Simulation summary

crystal	system	functional	result
isolated neutral Tc–Ag atom pair	lowest state found, a positive value means Ag is the positive end of the dipole	scalar-relativistic r2SCAN	dipole moment at a separation of 2.4 Å -1.00 D
isolated neutral Pt–Hg atom pair	lowest state found, a positive value means Hg is the positive end of the dipole	scalar-relativistic r2SCAN	dipole moment at a separation of 1 Å -0.62 D; dipole moment at a separation of 1.1 Å -1.30 D; dipole moment at a separation of 1.2 Å -1.00 D; dipole moment at a separation of 1.3 Å -1.39 D; dipole moment at a separation of 1.4 Å -0.50 D; dipole moment at a separation of 1.5 Å 0.04 D
gaseous Co(tBu-dad)2	tBu-dad: 1,4-di-tert-butyl-1,4-diazabutadiene	PBE0-D3(BJ)	molecular dipole 0.00 D; ε$_{HOMO}$ -4.43 eV; calculated frontier orbital energy gap 2.96 eV; ZPE 1515.6 kJ/mol; molar entropy under standard conditions of pressure, 298 K 783 J/(mol K); harmonic vibrational frequency of the most intense IR band 1254 cm⁻¹
an isolated pair of neutral Rb and Sb atoms	lowest electronic state found, positive if the Sb end is positive	scalar-relativistic r2SCAN	dipole moment at a separation of 0.7 Å -4.62 D; dipole moment at a separation of 0.8 Å -4.49 D; dipole moment at a separation of 0.9 Å -4.77 D; dipole moment at a separation of 1 Å -5.25 D; dipole moment at a separation of 1.1 Å -5.70 D; dipole moment at a separation of 1.2 Å -6.02 D
gaseous ZrH3	name: zirconium trihydride	ωB97M-V without VV10//ωB97X-D3(BJ)	magnitude of the dipole moment 1.21 D
gaseous NbF4I	-	PBE0-D3(BJ)	molecular dipole 1.66 D; ε$_{HOMO}$ -8.86 eV; calculated frontier orbital energy gap 5.22 eV; ZPE 25.6 kJ/mol; molar entropy under standard conditions of pressure, 298 K 384 J/(mol K); harmonic vibrational frequency of the most intense IR band 725 cm⁻¹
gaseous MoO(N(CH3)2)Cl3	-	ωB97X-D3(BJ)	permanent electric dipole moment (μ) 6.67 D
gaseous SiH3CH2CHCH2	-	ωB97X-D3(BJ)	permanent electric dipole moment (μ) 0.57 D
gaseous Ge(OMe)	name: methoxogermanium	ωB97M-V without VV10//ωB97X-D3(BJ)	magnitude of the dipole moment 1.07 D
gaseous MoF5	name: molybdenum pentafluoride	ωB97M-V without VV10//ωB97X-D3(BJ)	magnitude of the dipole moment 0.71 D
isolated neutral Na–Sb atom pair	lowest state found, a positive value means Sb is the positive end of the dipole	scalar-relativistic r2SCAN	dipole moment at a separation of 1.8 Å -4.71 D; dipole moment at a separation of 2 Å -5.56 D; dipole moment at a separation of 2.2 Å -5.37 D; dipole moment at a separation of 2.4 Å -5.95 D; dipole moment at a separation of 2.6 Å -6.41 D
gaseous Mg(tBu)2	-	PBE0-D3(BJ)	molecular dipole 0.01 D; ε$_{HOMO}$ -5.45 eV; calculated frontier orbital energy gap 4.63 eV; ZPE 626.5 kJ/mol; molar entropy under standard conditions of pressure, 298 K 467 J/(mol K); harmonic vibrational frequency of the most intense IR band 2950 cm⁻¹